{"compound": "AgO", "space_group": "P42/mmc", "method": "PBE", "lowest zone-centre optic mode frequency (negative when imaginary) [cm-1]": 116.2}
{"compound": "MoRu2Al", "space_group": "Fm-3m", "method": "PW91", "lowest zone-centre optic mode frequency (negative when imaginary) [cm-1]": 148.4}
{"compound": "CuAl", "space_group": "P-6m2", "method": "PBE", "lowest zone-centre optic mode frequency (negative when imaginary) [cm-1]": 169.7}
{"compound": "ordered W0.5Mo0.5Se2", "system": "isolated sheet, uniaxially strained in-plane by +1.5%, normal to a shortest lattice vector", "method": "GFN1-xTB (tight binding)", "lowest zone-centre optic mode frequency (negative when imaginary) [cm-1]": 87.94}
{"compound": "ordered W0.25Mo0.75S2", "space_group": "P-6m2", "method": "GFN1-xTB (tight binding)", "remark": "doubtful: it relaxed to a cell whose proportions differ from the given one's by over 8%", "lowest zone-centre optic mode frequency (negative when imaginary) [cm-1]": 13.81}
{"compound": "trigonal Te", "space_group": "P3221", "system": "+1.6% uniaxial strain along [1-100]", "method": "PBEsol", "lowest zone-centre optic mode frequency (negative when imaginary) [cm-1]": 79.42}
{"compound": "RhCu", "space_group": "Cmmm", "method": "PET-OMat-S (machine-learned potential)", "lowest zone-centre optic mode frequency (negative when imaginary) [cm-1]": -74.61}
{"compound": "orthorhombic perovskite KNbO3", "method": "PBE", "lowest zone-centre optic mode frequency (negative when imaginary) [cm-1]": 36.36, "relative permittivity εr (electronic contribution, averaged over directions)": 5.137, "experiment": "electronic permittivity 4.5 (single crystal, at 1060 nm, square of refractive index at 1.06 um)"}
{"compound": "HfSSe", "space_group": "P3m1", "method": "LDA", "lowest zone-centre optic mode frequency (negative when imaginary) [cm-1]": 108.3}
{"compound": "ordered In0.25Al0.75As", "space_group": "P-43m", "system": "+2.25% [001] uniaxial strain, lateral dimensions fixed", "method": "PBE", "lowest zone-centre optic mode frequency (negative when imaginary) [cm-1]": 70.79}
{"compound": "ReSSe", "space_group": "P-3m1", "method": "PBE+D3(BJ)", "lowest zone-centre optic mode frequency (negative when imaginary) [cm-1]": 24.28}
{"compound": "Pd3PtNi8", "space_group": "C2/m", "method": "EAM (force field)", "lowest zone-centre optic mode frequency (negative when imaginary) [cm-1]": 71.64}
{"compound": "HgSnS2", "space_group": "P4/mmm", "method": "PW91", "lowest zone-centre optic mode frequency (negative when imaginary) [cm-1]": 42.45}
{"compound": "TiO2", "space_group": "P42/nmc", "system": "same cell size and shape as HfO2", "method": "r2SCAN", "lowest zone-centre optic mode frequency (negative when imaginary) [cm-1]": -139.0, "relative permittivity εr (electronic contribution, averaged over directions)": 7.734, "direction-averaged n(0)": 2.781, "experiment": "unstrained TiO2 (anatase, I41/amd): refractive index 2.55 (visible); unstrained TiO2 (rutile, P42/mnm): electronic permittivity 7.37 (weighted mean over directions)"}
{"compound": "ordered AlAs0.5Sb0.5", "space_group": "P-4m2", "method": "RPBE+D3", "lowest zone-centre optic mode frequency (negative when imaginary) [cm-1]": 78.36}
{"compound": "GaBP2", "space_group": "P3m1", "method": "PBEsol", "lowest zone-centre optic mode frequency (negative when imaginary) [cm-1]": 115.4}
{"compound": "Al2NP", "space_group": "R3m", "system": "ε_biax = -1% in the (0001) plane", "method": "PBE+D3(BJ)", "lowest zone-centre optic mode frequency (negative when imaginary) [cm-1]": 149.1}
{"compound": "cubic RbCdF3", "method": "PBE+D3(BJ)", "lowest zone-centre optic mode frequency (negative when imaginary) [cm-1]": 62.32, "relative permittivity εr (electronic contribution, averaged over directions)": 2.396, "direction-averaged n(0)": 1.548, "double refraction (ne − no)": 0.000}
{"compound": "La2YAl3O9", "space_group": "P4/mmm", "method": "MACE-MPA-0 (machine-learned potential)", "lowest zone-centre optic mode frequency (negative when imaginary) [cm-1]": -71.09}
{"compound": "ordered Hf0.5Zr0.5F4", "space_group": "C222", "method": "PBE+D3(BJ)", "lowest zone-centre optic mode frequency (negative when imaginary) [cm-1]": 100.9, "relative permittivity εr (electronic contribution, averaged over directions)": 2.648, "direction-averaged n(0)": 1.627}
{"compound": "PbFe2SnO6", "space_group": "R3", "method": "PET-OMat-S (machine-learned potential)", "lowest zone-centre optic mode frequency (negative when imaginary) [cm-1]": 83.89}
{"compound": "ordered In0.5Ga0.5Se", "space_group": "R3m", "method": "PBE+D3(BJ)", "lowest zone-centre optic mode frequency (negative when imaginary) [cm-1]": 45.10}
{"compound": "BN", "space_group": "P-6m2", "system": "-2.4% biaxial strain in the (0001) plane, other dimensions held", "method": "LDA", "lowest zone-centre optic mode frequency (negative when imaginary) [cm-1]": 42.33}
{"compound": "Hf3NbC4", "space_group": "Pm-3m", "method": "PET-OMat-S (machine-learned potential)", "lowest zone-centre optic mode frequency (negative when imaginary) [cm-1]": 154.6}